Computed values

Formula  Symmetry  Case  Method  Surface formation energy [J m⁻²]
GaAlPSb(11-20) surface  R3m  8.3 Å film  GGA-PBE  0.5